1. tetragonal SrY4Rh5(110) slab (space group P4/mmm, #123), 4.8 Å slab: r²SCAN surface energy 1.13 J/m2
2. AuCu (space group I41/amd), (110) surface, 12.0 Å film: HSE06 computed band gap 0.00 eV
3. pseudobrookite-type MgTi2O5, indium atom occupying a magnesium lattice site (In_{Mg}), 1 out of 6: r²SCAN net spin moment of the cell 1 μB, largest spin moment on one atom 0.077 μB
4. orthorhombic Ba3Sr5Mg (space group Imm2, #44): rev-vdW-DF2 density of states within about 0.4 eV of the Fermi level 1.323 states/eV per atom
5. tetragonal MgPt2In (space group I4/mmm, #139): LDA density of states within about 0.2 eV of the Fermi level 0.271 states/eV per atom, mean Fermi velocity 9.269 10⁵ m/s
6. orthorhombic BaP2O4H4 (space group Ccce, #68): r2SCAN0 computed widest gap near the Fermi level 7.563 eV, computed gap between filled and empty levels 7.563 eV
7. tetragonal MnNiCu2 (space group I-4m2, #119): PBEsol+DMFT largest lasting moment of a d shell in the paramagnet 3.542 μB, largest instantaneous moment of a d shell 3.682 μB
8. monoclinic Cd3Zn5Te8 (space group Cm, #8), antimony atom occupying a tellurium lattice site (Sb_{Te}) (site 6 of 8), 1 out of 24: PBEsol (remark: doubtful: the moment doesn't fit the electron count, so bands are partly filled on this k-mesh) net spin moment of the cell 0.555 μB, largest spin moment on one atom 0.089 μB
9. orthorhombic Ti2TaSi6 (space group C222, #21): PET-OMat-S (machine-learned potential) (remark: without LO-TO splitting) highest zone-center phonon 387 cm-1
10. tetragonal Au5CuBi (space group P4/mmm, #123), zinc atom occupying a copper lattice site (Zn_{Cu}), 1 out of 4: PBEsol substitution energy -0.46 eV
11. tetragonal VZnGa2(100) slab (space group I-4m2, #119), 7.3 Å slab: HSE06 (remark: doubtful: it includes the strain energy of another functional's geometry) surface energy 1.86 J/m2
12. tetragonal SrLiTeF (space group P4/nmm, #129): PET-MAD-S 1.6 (machine-learned potential) volume 22.1 Å³/atom
13. rhombohedral Pd3Se2 (space group R32, #155): PBEsol lowest optical phonon at the zone centre (negative if imaginary) 121.3 cm⁻¹
14. monoclinic W3MoSe3Te5 (space group Cm, #8): HSE06 computed widest gap near the Fermi level 1.198 eV, computed gap between filled and empty levels 1.198 eV
15. Bi4Sb2SeTe8 (space group P3m1), neutral Sb interstitial, 45-atom cell: r2SCAN+D3(BJ) computed widest gap near the Fermi level 0.401 eV, computed gap between filled and empty levels 0.000 eV
16. tetragonal Ti2Au3(100) slab (space group P4/nmm, #129), 11.8 Å slab: PBEsol density of states within about 0.2 eV of the Fermi level 0.808 states/eV per atom, spin polarisation near the Fermi level 18.99 %, largest spin moment on one atom 1.018 μB